With r2SCAN+rVV10, against HSE06's band edges, we obtain for a missing Se atom in SnP2Se6 in R3 a defect's acceptor level, above the valence-band top of 1.26 eV and a defect's deepest level, from the nearer band edge of 0.09 eV.